{"formula": "YGaAl2O6", "sg": "Cm", "xc": "SCAN", "calculated smallest direct gap [eV]": 3.931}
{"formula": "Cd₂Se₃Sn", "sg": "I4/mmm", "case": "-1.2% (100) biaxial strain", "xc": "PW91", "density of states within about 0.2 eV of the Fermi level [states/eV per atom]": 0.162}